{"formula": "aqueous-phase attack of the HF2⁻ ion that cleaves the Si–N bond of SiF3-N(SiH3)2 (a cluster representing silicon nitride)", "case": "1 further explicit water, etchant at 1 mol/L, associative path", "xc": "DLPNO-CCSD(T)/CBS//B3LYP-D4 plus ωB97M-V/SMD solvation", "remark": "this method missed its lab check; with so few waters the separated reactants lie too high, so the etchant seems too reactive", "ΔG(separated reactants → reactant complex) at 25 °C [kJ/mol]": 40.7, "G(first intermediate, adduct) − G(separated reactants) at 25 °C [kJ/mol]": -23.1, "free energy of the second transition state (Si-O bond formation with 2 hydrogen transfers) with respect to the isolated reactants at 25 °C [kJ/mol]": 26.3, "free energy of intermediate 2 (an adduct) with respect to the isolated reactants at 25 °C [kJ/mol]": -22.2, "TS3 free energy vs. free reactants (Si-N bond rupture, 25 °C) [kJ/mol]": -24.7, "ΔG_PC relative to isolated reactants (T = 25 °C) [kJ/mol]": -66.7}